According to BLYP+D3(BJ)-ATM, BeZn3Te4 (P-43m) (+1.5% biaxial strain in the (001) plane) has a static relative permittivity of 10.8.